DFT results

In experiments on Nb2O5 (orthorhombic, Pbam), the band gap is 3.5 eV. Calculations on Nb2O5 (Cmmm) with PBE0@PBE yield a calculated smallest direct gap of 4.721 eV.
With PBE+D3(BJ), we obtain for InGa5N6 (Cm) a calculated smallest direct gap of 1.361 eV.
Calculations on SD-Li2PNO2 ((010) biaxial strain, ε = +1%) with PBEsol yield a calculated smallest direct gap of 5.679 eV.
With HSE06@PBE, we obtain for ordered Sn0.5Si0.5O2 (P21/c) a calculated smallest direct gap of 4.071 eV.
Experimentally, AgGaSe2 (I-42d) has a band gap of 1.83 eV (chalcopyrite, 300 K). With PBE, we obtain for chalcopyrite silver gallium selenide (I-42d) a calculated smallest direct gap of 0.190 eV.
Calculations on SnHf3O8 (C2/m) (lattice fixed to that of SnGe3O8) with HSE06@PBE (remark: doubtful: the cells may differ in a second way, such as a distortion that only some of them made, so their differences needn't come from the stated change) yield a calculated smallest direct gap of 5.605 eV.
Calculations on ordered Si0.5Ge0.5 (Cm) with LDA yield a calculated smallest direct gap of 0.450 eV.
In experiments on unstrained AlAs (zincblende, F-43m), the smallest direct gap is 3.03 eV (300 K, excitonic gap, high impurity content, photoluminescence). With mBJ, we obtain for zincblende aluminum arsenide (F-43m) (strained +4.5% in shear between [001] and [110]) a calculated smallest direct gap of 2.409 eV.